First-principles data

According to a mean-field microkinetic model on r2SCAN+rVV10//rev-vdW-DF2 (worse than guessing on published processes), thermal AB-cycle ALD of WSi2 (A = WBr5, B = SiH3Cl) on Si-terminated tetragonal WSi2(112) (doses: 10 Pa for 2 s then 100 Pa for 10 s, with 5 s purges) (remark: this model missed its lab check; growth from the precursor alone may be false; some by-products' volatility is assumed; saturation is unsure, as dense layers rebuild the surface; no growth of WSi2; that may be false, as this functional puts deposition too far uphill) has a net Si growth per cycle (100 °C) of 0.00 atoms/nm², a net W growth per cycle (100 °C) of 0.00 atoms/nm², a net Si growth per cycle (200 °C) of 0.00 atoms/nm² and a net W growth per cycle (200 °C) of 0.00 atoms/nm².